{"compound": "Ba₂PoTe", "space_group": "P4/mmm, no. 123", "method": "HSE06 hybrid DFT", "theoretical bandgap [eV]": 2.16}
{"compound": "InAl₂NAs₂", "space_group": "Cm, no. 8", "system": "under 12 GPa", "method": "r2SCAN meta-GGA", "theoretical bandgap [eV]": 0.00}